Computed values

- Rb2MnCl4Br2 (space group I4/mmm), lattice parameters set to K2MnCl4Br2 values: PET-OMat-S (machine-learned potential) (remark: without LO-TO splitting) highest-frequency Γ mode without LO–TO splitting 332 1/cm